DFT results

When a complex of a substitutional Mg impurity at the Si site and a missing O atom in alpha-quartz SiO₂ [P3₂21, trigonal] (spin magnetic moments of 0 and 1 μB in charge states +2 and +1, respectively, metastable in charge state +1) is calculated with HISS (remark: it has rearranged away from the named sites; a lower electronic state was found; an unsure charge correction; one vibration describes it poorly; such values missed their lab check), the Huang Rhys factor (charge +2, from the geometry of charge +1) is 86, the effective phonon energy (charge +2, along the +2/+1 configuration coordinate) is 50 meV, the Huang Rhys factor (charge +1, from the geometry of charge +2) is 270 and the effective phonon energy (charge +1, along the +2/+1 configuration coordinate) is 19 meV.